Calculated properties

TaNiGe (No. 62), (100) facet, 9.3 Å film by DFT (LDA) → E_vac − EF 4.8 eV
WRh₂Cu (No. 139), (100) facet, 5.8 Å film by DFT (PBEsol) → E_vac − EF 4.9 eV
Ni₂CuAl₅ (No. 160), (112̄0) facet, 5.6 Å film by r2SCAN+rVV10 → E_vac − EF 4.4 eV
ScMn₂Ga₄ (No. 139), (101) facet, 11.9 Å film by SOGGA → E_vac − EF 4.6 eV
FeCo₅Ni₂ (No. 139), (100) facet, 5.2 Å film by DFT (r2SCAN) → E_vac − EF 4.5 eV
V₃Mo (No. 71), (010) facet, 12.8 Å film by hybrid DFT (HSE06) → E_vac − EF 4.9 eV
V₄Ru₄Ni₅ (No. 87), (100) facet, 4.6 Å film by DFT (LDA) → E_vac − EF 4.0 eV
TaPd (No. 129), (100) facet, 9.8 Å film by MS1 → E_vac − EF 4.0 eV
NbRhNi (No. 38), (010) facet, 5.4 Å film by hybrid DFT (HSE06) (remark: doubtful: the cell's symmetry or starting geometry may have kept it from a lower structure) → E_vac − EF 4.4 eV
ZrIr₂In (No. 139), (100) facet, 6.4 Å film by hybrid DFT (HSE06) → E_vac − EF 4.2 eV
MgHfAs₂ (No. 166), (101̄0) facet, 6.6 Å film by DFT (r2SCAN) → E_vac − EF 4.9 eV
AlPSiS, neutral Si antisite on the Al site (Si_Al) in a sheet, 48-atom cell by r2SCAN+D4 (remark: doubtful) → E_vac − EF 4.3 eV
V₆Mo, (100)-oriented film, about 9 Å thick ({332} on the underlying cubic axes) by DFT (PBEsol) → E_vac − EF 4.0 eV
molybdenum dioxide, (110)-oriented film, about 10 Å thick, with Se for the outermost O by hybrid DFT (HSE06) → E_vac − EF 4.9 eV
MnFe₂Ga (No. 225), (110) facet, 4.0 Å film by DFT (PBEsol) (remark: not the ground state; doubtful: the run may have ended in a false, metastable or unconverged electronic or spin state) → E_vac − EF 4.8 eV
Ta₅WC₆ (No. 12), (100) facet, 14.1 Å film by DFT (PBEsol) → E_vac − EF 4.2 eV
ZrTi2Te6 (P-31m), sheet, 2 layers by SCAN+rVV10 (remark: doubtful) → E_vac − EF 5.0 eV
Zr₂NiAsP (No. 194), (112̄0) facet, 5.7 Å film by HSE12 → E_vac − EF 4.0 eV
MgLa₂Y (No. 99), (110) facet, 10.4 Å film by DFT (r2SCAN) → E_vac − EF 3.0 eV
NbIr₂Cu, (100)-oriented film, about 8 Å thick ({110} on the underlying tetragonal axes), with Zn for the outermost Cu by DFT (PBEsol) → E_vac − EF 4.8 eV
MgHfPt2Sb2 (I-42d), (110) surface, 6.7 Å film by DFT (PBEsol) → E_vac − EF 4.3 eV
NaCl-type ruthenium monohydride, (110) facet, 7.0 Å film by r2SCAN+SOC → E_vac − EF 4.3 eV
La₃Pd₂CuIn₃ (No. 189), (101̄0) facet, 19.7 Å film by hybrid DFT (HSE06) → E_vac − EF 2.7 eV
ZrPd₂Zn₂ (No. 127), (100) facet, 11.0 Å film by DFT (r2SCAN) → E_vac − EF 4.5 eV